Calculations on the aqueous cleavage of the Ge-S bond of Ge(OH)3-SGeH3 (a cluster model of sulfur-passivated germanium) by OH⁻ (3 additional explicit water molecules, 1 M etchant, associative mechanism) with PBE0-D3(BJ)/SMD//B3LYP-D4 (remark: this method missed its lab check) yield a G(reactant complex) − G(separated reactants) at 25 °C of -15.2 kJ/mol, a first transition-state free energy referenced to the reactants at infinite separation (germanium–oxygen bond formation, 25 °C) of 33.5 kJ/mol, a Gibbs energy of the addition intermediate at 25 °C measured from the isolated reactants of -0.8 kJ/mol, a ΔG(isolated reactants → transition state 2) for cleavage of the Ge–S bond at 25 °C of 5.2 kJ/mol and a ΔGPC relative to isolated reactants (T = 25 °C) of -23.1 kJ/mol.
With PBE0-D3(BJ)/SMD//B3LYP-D4, we obtain for the aqueous cleavage of the Si-H bond of Si-H on the dimer of a nine-atom cage cut from Si(100) and capped with H (a cluster model of silicon) by HF2⁻ (3 additional explicit water molecules, 1 M etchant, associative mechanism) (remark: this method missed its lab check) a G(reactant complex) − G(separated reactants) at 25 °C of 30.9 kJ/mol, a first transition-state free energy referenced to the reactants at infinite separation (silicon–fluorine bond formation, 25 °C) of 92.2 kJ/mol, a Gibbs energy of the addition intermediate at 25 °C measured from the isolated reactants of 67.3 kJ/mol, a ΔG(TS2, Si–H cleavage + H transfer) vs. separated reactants at 25 °C of 107.9 kJ/mol and a ΔGPC relative to isolated reactants (T = 25 °C) of -3.3 kJ/mol.
Calculations on the breaking of the B–F bond in aqueous [B(OH)2F-F]⁻ by the OH⁻ ion (3 additional explicit water molecules, 1 M etchant, dissociative pathway) with r2SCAN-D4/SMD//B3LYP-D4 (remark: this method missed its lab check; continuum solvation is poor at so high a charge) yield a G(reactant complex) − G(separated reactants) at 25 °C of 25.4 kJ/mol, a Gibbs energy of the first transition state relative to the separated reactants (B-F breaks, 25 °C) of 55.9 kJ/mol, a free energy of the bond-cleaved intermediate (no replacement group bound) with respect to the isolated reactants at 25 °C of 25.9 kJ/mol, a free energy of the B–O bond-forming/H-transfer transition state TS2 at 25 °C relative to the reactants at infinite separation of 64.3 kJ/mol and a ΔGPC relative to isolated reactants (T = 25 °C) of -1.9 kJ/mol.
Calculations on the reaction of Si(NH2)3-NH2 (Si3N4 cluster model) with two HF in water to break the Si–N bond (3 extra explicit H2O, [preassociated etchant] = 1 M, associative mechanism) with ωB97M-V/C-PCM//B3LYP-D4 (remark: this method missed its lab check) yield a G(reactant complex) − G(separated reactants) at 25 °C of -4.5 kJ/mol, a first transition-state free energy referenced to the reactants at infinite separation (silicon–fluorine bond formation, 25 °C) of 3.1 kJ/mol, a ΔG(INT1, adduct) at 25 °C relative to separated reactants of -47.2 kJ/mol, a relative Gibbs energy of TS2 (2 H transfers, 25 °C, separated reactants = 0) of -41.0 kJ/mol, a Gibbs free energy of the second intermediate (adduct) relative to the separated reactants at 25 °C of -73.1 kJ/mol and a Gibbs free energy of TS3 (Si-N bond cleavage) relative to the separated reactants at 25 °C of -40.9 kJ/mol.
With ωB97M-V/SMD//B3LYP-D4, we obtain for the hydrolysis of the Si-Si bond in Si(SiH3)2F-SiH3 (a cluster model of silicon) in aqueous solution (associative pathway in pure water, 3 extra explicit H2O) (remark: this method missed its lab check) a G(reactant complex) − G(separated reactants) at 25 °C of 14.5 kJ/mol, a Gibbs energy of the addition intermediate at 25 °C measured from the isolated reactants of 74.3 kJ/mol, a ΔG(25 °C) for separated reactants → TS2 (2 H transfers accompanying Si–Si cleavage) of 101.9 kJ/mol and a ΔGPC relative to isolated reactants (T = 25 °C) of -74.4 kJ/mol.
Calculations on the aqueous Si(OH)3-OSiH3 + F⁻ reaction (Si–O cleavage, SiO2 cluster model) (2 additional explicit water molecules, 1 M etchant, associative mechanism) with ωB97M-V/SMD//B3LYP-D4 (remark: this method missed its lab check) yield a G(reactant complex) − G(separated reactants) at 25 °C of -3.4 kJ/mol, a first transition-state free energy referenced to the reactants at infinite separation (silicon–fluorine bond formation, 25 °C) of 20.5 kJ/mol, a Gibbs energy of the addition intermediate at 25 °C measured from the isolated reactants of 7.0 kJ/mol, a ΔG(isolated reactants → transition state 2) for cleavage of the Si–O bond at 25 °C of 41.1 kJ/mol and a ΔGPC relative to isolated reactants (T = 25 °C) of 15.7 kJ/mol.
With PBE0-D3(BJ)/SMD//B3LYP-D4, we obtain for the wet-etch reaction in which aqueous OH⁻ breaks the Ge-Ge bond of germanium modeled as a GeH(GeH3)F-GeH3 cluster (3 additional explicit water molecules, 1 M etchant, associative mechanism) (remark: this method missed its lab check) a G(reactant complex) − G(separated reactants) at 25 °C of 26.2 kJ/mol, a ΔG(INT1, adduct) at 25 °C relative to separated reactants of 4.0 kJ/mol, a relative Gibbs energy ΔG of INT2 (bond cleaved, incoming group bound to the central atom, 25 °C, separated reactants as zero) of 61.0 kJ/mol, a free energy of the third activated complex (H transfer) relative to the sum of the individual reactant free energies at 25 °C of 80.6 kJ/mol and a ΔGPC relative to isolated reactants (T = 25 °C) of 6.5 kJ/mol.
With LC-ωPBE-D3(BJ)/SMD//B3LYP-D4, we obtain for the aqueous cleavage of the Si-N bond of Si(NHSiH3)3-NH2 (a cluster model of silicon nitride) by water (helped by HF) (3 further explicit waters, etchant at 1 mol/L, associative path) (remark: this method missed its lab check) a G(reactant complex) − G(separated reactants) at 25 °C of -7.1 kJ/mol, a free energy of TS1 (Si–O formation with H transfer) relative to the isolated reactants at 25 °C of 39.6 kJ/mol, a Gibbs energy of the addition intermediate at 25 °C measured from the isolated reactants of 10.3 kJ/mol and a ΔGPC relative to isolated reactants (T = 25 °C) of -63.2 kJ/mol.
With ωB97M-V/SMD//B3LYP-D4, we obtain for the aqueous oxidation of the Ge-Si bond of GeH-Si at a corner of a ten-atom cage cut from silicon and capped with H, as on a (111) face, with Si elsewhere (a cluster model of SiGe) by peracetic acid (3 extra explicit H2O, [etchant] = 1 M, multistep oxidation pathway) (remark: this method missed its lab check) a G(reactant complex) − G(separated reactants) at 25 °C of 22.3 kJ/mol, a free energy of activation from the separated reactants to the first transition state at 25 °C (Si–O bond formation with 2 hydrogen transfers) of 94.8 kJ/mol, a Gibbs free energy of the intermediate (bond intact) relative to the separated reactants at 25 °C of 91.0 kJ/mol, a Gibbs energy of the second transition state relative to the separated reactants (Ge-O forms, Ge-Si breaks, O-O breaks and 2 H transfers, 25 °C) of 115.3 kJ/mol and a ΔGPC relative to isolated reactants (T = 25 °C) of -381.1 kJ/mol.
Calculations on H2PO4⁻-assisted hydrolysis of the Si–N bond in Si(OH)3-N(SiH3)2 (a silicon nitride cluster model) in aqueous solution (3 additional explicit water molecules, 1 M etchant, associative mechanism) with r2SCAN-D4/SMD//B3LYP-D4 (remark: this method missed its lab check) yield a G(reactant complex) − G(separated reactants) at 25 °C of -2.8 kJ/mol, a first transition-state free energy referenced to the reactants at infinite separation (silicon–oxygen bond formation, 25 °C) of 76.1 kJ/mol, a Gibbs energy of the addition intermediate at 25 °C measured from the isolated reactants of 60.4 kJ/mol and a ΔGPC relative to isolated reactants (T = 25 °C) of -30.8 kJ/mol.
With ωB97M-V/SMD//B3LYP-D4, we obtain for the aqueous Sn(OH)3-OSn(OH)3 + F⁻ reaction (Sn–O cleavage, SnO2 cluster model) (no further explicit waters, etchant at 1 mol/L, a path on which the metal first binds the new group) (remark: this method missed its lab check; includes the metal's uptake of water; the metal may hold too few waters; with so few waters the separated reactants lie too high, so the etchant seems too reactive; forms with a further bridge, which can be much lower, were left out) a G(reactant complex) − G(separated reactants) at 25 °C of -47.6 kJ/mol, a Gibbs energy with respect to the infinitely separated reactants of the intermediate with the bond intact and a new group other than water coordinated to the metal at 25 °C of -116.6 kJ/mol, a ΔG(isolated reactants → transition state 2) for cleavage of the Sn–O bond at 25 °C of -5.5 kJ/mol and a ΔGPC relative to isolated reactants (T = 25 °C) of -15.1 kJ/mol.
Calculations on the aqueous cleavage of the Si-O bond of Si(OSiH3)2(CH3)-OSiH3 (a cluster model of a low-k organosilicate) by H2O2 (keeping its O-O bond) (3 additional explicit water molecules, 1 M etchant, associative mechanism) with PBE0-D3(BJ)/SMD//B3LYP-D4 (remark: this method missed its lab check) yield a G(reactant complex) − G(separated reactants) at 25 °C of 32.4 kJ/mol, a Gibbs energy of the addition intermediate at 25 °C measured from the isolated reactants of 107.7 kJ/mol and a ΔGPC relative to isolated reactants (T = 25 °C) of 47.3 kJ/mol.
Calculations on the aqueous cleavage of the Si-N bond of SiF3-NH2 (a cluster model of silicon nitride) by OH⁻ (3 further explicit waters, etchant at 1 mol/L, associative path) with r2SCAN-D4/SMD//B3LYP-D4 (remark: this method missed its lab check) yield a G(reactant complex) − G(separated reactants) at 25 °C of 28.6 kJ/mol, a first transition-state free energy referenced to the reactants at infinite separation (silicon–oxygen bond formation, 25 °C) of 34.7 kJ/mol, a ΔG(INT1, adduct) at 25 °C relative to separated reactants of 2.2 kJ/mol, a Gibbs free energy of the second intermediate (adduct) relative to the separated reactants at 25 °C of -64.3 kJ/mol, a free energy of the third activated complex (H transfer) relative to the sum of the individual reactant free energies at 25 °C of -37.8 kJ/mol and a Gibbs free energy of the third intermediate (adduct) relative to the separated reactants at 25 °C of -51.8 kJ/mol.
With r2SCAN-D4/SMD//B3LYP-D4, we obtain for Si cluster model Si(SiH3)3-H undergoing Si-H oxidation by peroxyacetic acid in water (oxidation by a one-step mechanism, 1 mol dm⁻³ etchant, 3 explicit water molecules added) (remark: this method missed its lab check) a G(reactant complex) − G(separated reactants) at 25 °C of 24.3 kJ/mol, an activation free energy ΔG‡ with respect to the isolated reactants for Si–H/O–O cleavage and Si–O/H–O formation with 2 H transferred at 25 °C of 76.6 kJ/mol and a ΔGPC relative to isolated reactants (T = 25 °C) of -375.3 kJ/mol.
Calculations on the oxidation of the Si–Ge bond in the SiGe cluster model Si(GeH3)(OH)2-GeH3 by HOCl in aqueous solution (3 extra explicit H2O, [etchant] = 1 M, multistep oxidation pathway) with LC-ωPBE-D3(BJ)/SMD//B3LYP-D4 (remark: this method missed its lab check) yield a G(reactant complex) − G(separated reactants) at 25 °C of 19.5 kJ/mol, a Gibbs energy of the addition intermediate at 25 °C measured from the isolated reactants of 78.7 kJ/mol, a Gibbs energy of the second transition state relative to the separated reactants (Ge-O forms, Si-Ge breaks and O-Cl breaks, 25 °C) of 101.4 kJ/mol and a ΔGPC relative to isolated reactants (T = 25 °C) of -388.1 kJ/mol.
With LC-ωPBE-D3(BJ)/SMD//B3LYP-D4, we obtain for Si–N bond cleavage in Si(NH2)3-NHSi(CH3)3 (a cluster model of SiCN) by HF in aqueous solution (3 additional explicit water molecules, 1 M etchant, associative mechanism) (remark: this method missed its lab check) a G(reactant complex) − G(separated reactants) at 25 °C of -14.5 kJ/mol, a first transition-state free energy referenced to the reactants at infinite separation (silicon–fluorine bond formation, 25 °C) of 5.8 kJ/mol, a ΔG(INT1, adduct) at 25 °C relative to separated reactants of -48.5 kJ/mol, a Gibbs free energy of the second intermediate (adduct) relative to the separated reactants at 25 °C of -17.0 kJ/mol, a free energy of the third activated complex (H transfer) relative to the sum of the individual reactant free energies at 25 °C of 1.2 kJ/mol and a Gibbs free energy of the third intermediate (adduct) relative to the separated reactants at 25 °C of -21.1 kJ/mol.
Calculations on the Si(OH)F2-H + HO2⁻ reaction (Si–H oxidation in water) (3 extra explicit H2O, [etchant] = 1 M, multistep oxidation pathway) with LC-ωPBE-D3(BJ)/SMD//B3LYP-D4 (remark: this method missed its lab check) yield a G(reactant complex) − G(separated reactants) at 25 °C of -26.0 kJ/mol, a Gibbs energy of the addition intermediate at 25 °C measured from the isolated reactants of -40.5 kJ/mol, a ΔG‡ of TS2 for H transfer with O–H formation, Si–H cleavage and O–O cleavage at 25 °C, measured from the separated reactants of 53.3 kJ/mol and a ΔGPC relative to isolated reactants (T = 25 °C) of -495.0 kJ/mol.
With PBE0-D3(BJ)/SMD//B3LYP-D4, we obtain for the reaction of HF(aq) with the low-k SiOCH model cluster SiF3-CH3 that cleaves the Si–C bond (6 additional explicit water molecules, 1 M etchant, associative mechanism) (remark: this method missed its lab check) a G(reactant complex) − G(separated reactants) at 25 °C of 32.8 kJ/mol, a free energy of TS1 (Si–F formation with H transfer) relative to the isolated reactants at 25 °C of 46.9 kJ/mol, a ΔG(INT1, adduct) at 25 °C relative to separated reactants of 17.4 kJ/mol, a Gibbs free energy change ΔG on going from the separated reactants to the second TS (Si–O bond formation) at 25 °C of 68.1 kJ/mol, a Gibbs free energy of the second intermediate (adduct) relative to the separated reactants at 25 °C of 53.8 kJ/mol and a Gibbs energy of the third transition state relative to the separated reactants (Si-C breaks and H transfer, 25 °C) of 151.5 kJ/mol.
With r2SCAN-D4/SMD//B3LYP-D4, we obtain for aqueous Si–N bond cleavage by HF and H3O⁺ at a SiF-NH corner site of the Si4(NH)6 cage model of silicon nitride (other corners H-terminated) (3 extra explicit H2O, [preassociated etchant] = 1 M, associative mechanism) (remark: this method missed its lab check) a G(reactant complex) − G(separated reactants) at 25 °C of -14.9 kJ/mol, a free energy of activation from the separated reactants to the first transition state at 25 °C (Si–F bond formation with 2 hydrogen transfers) of -4.8 kJ/mol, a Gibbs energy of the addition intermediate at 25 °C measured from the isolated reactants of -81.4 kJ/mol and a ΔGPC relative to isolated reactants (T = 25 °C) of -164.7 kJ/mol.
With LC-ωPBE-D3(BJ)/SMD//B3LYP-D4, we obtain for Hf–N bond breaking by HF(aq) aided by H3O⁺(aq) at an oxidized hafnium nitride surface (cluster model: Hf(OH)3-NH2) (via initial addition of the incoming ligand to the metal, 1 M etchant as a preformed complex, 3 added explicit waters) (remark: this method missed its lab check; includes the metal's uptake of water; the metal may hold too few waters) a G(reactant complex) − G(separated reactants) at 25 °C of -180.8 kJ/mol, a first transition-state free energy referenced to the reactants at infinite separation (hafnium–fluorine bond formation, 25 °C) of -137.7 kJ/mol, a Gibbs energy with respect to the infinitely separated reactants of the intermediate with the bond intact and a new group other than water coordinated to the metal at 25 °C of -207.8 kJ/mol, a ΔG(isolated reactants → transition state 2) for cleavage of the Hf–N bond at 25 °C of -150.3 kJ/mol and a ΔGPC relative to isolated reactants (T = 25 °C) of -221.4 kJ/mol.
Calculations on the aqueous cleavage of the Si-O bond of Si(OH)2(O⁻)-OSiH3 (a cluster model of SiO2 in an alkali) by water (3 further explicit waters, in pure water, associative path) with LC-ωPBE-D3(BJ)/SMD//B3LYP-D4 (remark: this method missed its lab check) yield a G(reactant complex) − G(separated reactants) at 25 °C of -19.0 kJ/mol, a first transition-state free energy referenced to the reactants at infinite separation (silicon–oxygen bond formation, 25 °C) of 38.1 kJ/mol, a Gibbs energy of the addition intermediate at 25 °C measured from the isolated reactants of 6.8 kJ/mol, a ΔG(isolated reactants → transition state 2) for cleavage of the Si–O bond at 25 °C of 29.2 kJ/mol and a ΔGPC relative to isolated reactants (T = 25 °C) of -13.9 kJ/mol.
With ωB97M-V/C-PCM//B3LYP-D4, we obtain for the HF-aided reaction of liquid water with Si(SiH3)3-F (a cluster model of silicon after a halogen etch) that breaks the Si-F bond (3 additional explicit water molecules, 1 M etchant, associative mechanism) (remark: this method missed its lab check) a G(reactant complex) − G(separated reactants) at 25 °C of 33.3 kJ/mol, a Gibbs energy of the addition intermediate at 25 °C measured from the isolated reactants of 48.4 kJ/mol, a G(TS2) − G(separated reactants) for Si–F bond breaking with H transfer at 25 °C of 80.1 kJ/mol and a ΔGPC relative to isolated reactants (T = 25 °C) of 59.8 kJ/mol.
With r2SCAN-D4/SMD//B3LYP-D4, we obtain for the NH3-aided aqueous reaction of water with the SiO2 model cluster Si(OH)2F-OSi(OH)3 that breaks the Si–O bond (3 additional explicit water molecules, 1 M etchant, associative mechanism) (remark: this method missed its lab check) a G(reactant complex) − G(separated reactants) at 25 °C of -17.0 kJ/mol, a first transition-state free energy referenced to the reactants at infinite separation (silicon–oxygen bond formation, 25 °C) of 27.1 kJ/mol, a ΔG(INT1, adduct) at 25 °C relative to separated reactants of 21.5 kJ/mol, a relative Gibbs energy of TS2 (2 H transfers, 25 °C, separated reactants = 0) of 17.1 kJ/mol, a Gibbs free energy of the second intermediate (adduct) relative to the separated reactants at 25 °C of -7.6 kJ/mol and a Gibbs free energy of TS3 (Si-O bond cleavage) relative to the separated reactants at 25 °C of 24.6 kJ/mol.
With r2SCAN-D4/SMD//B3LYP-D4, we obtain for the aqueous cleavage of the Si-Cl bond of Si(OSiH3)(OH)2-Cl (a cluster model of SiO2 with leftover Cl) by HF (3 further explicit waters, etchant at 1 mol/L, associative path) (remark: this method missed its lab check) a G(reactant complex) − G(separated reactants) at 25 °C of 10.3 kJ/mol, a free energy of activation from the separated reactants to the first transition state at 25 °C (Si–F bond formation with 2 hydrogen transfers) of 38.4 kJ/mol, a Gibbs energy of the addition intermediate at 25 °C measured from the isolated reactants of 12.3 kJ/mol, a ΔG(isolated reactants → transition state 2) for cleavage of the Si–Cl bond at 25 °C of 14.0 kJ/mol and a ΔGPC relative to isolated reactants (T = 25 °C) of -37.6 kJ/mol.